First-principles data

As1 Ba2 Ge1 Pd6(11-20) surface (space group No. 166), 13.3 Å film | HSE06 | density of states within about 0.2 eV of the Fermi energy 0.225 states/eV per atom
Co1 Ni1 Ti1 Zn1(100) surface (space group No. 119), 5.8 Å film | vdW-DF-C09 | density of states within about 0.2 eV of the Fermi energy 0.997 states/eV per atom
Au1 Fe1 Pt2, slab cut parallel to the (11-20) plane, about 8 Å thick, with Ag for the outermost Au | r2SCAN | density of states within about 0.2 eV of the Fermi energy 0.592 states/eV per atom | electron spin polarization in an energy window around EF -52.59 % | highest spin moment of any atom 3.386 μ_B
Ti5NbCo4 (space group P4/mmm), (110) surface, 8.3 Å film | r2SCAN (remark: doubtful) | density of states within about 0.2 eV of the Fermi energy 0.653 states/eV per atom | electron spin polarization in an energy window around EF 19.88 % | highest spin moment of any atom 1.360 μ_B
N1 Zr4(110) surface (space group No. 64), 5.6 Å film | r2SCAN+rVV10 | density of states within about 0.2 eV of the Fermi energy 1.027 states/eV per atom
In2 O1 Sc6(111) surface (space group No. 225), 10.3 Å film | r2SCAN+D3(BJ) | density of states within about 0.2 eV of the Fermi energy 1.273 states/eV per atom
Ag4 Pd1 Sn1(110) surface (space group No. 12), 7.6 Å film | r2SCAN+SOC | density of states within about 0.2 eV of the Fermi energy 0.334 states/eV per atom
As2 Ga1 Y6(10-10) surface (space group No. 189), 13.6 Å film | PBEsol | density of states within about 0.2 eV of the Fermi energy 1.299 states/eV per atom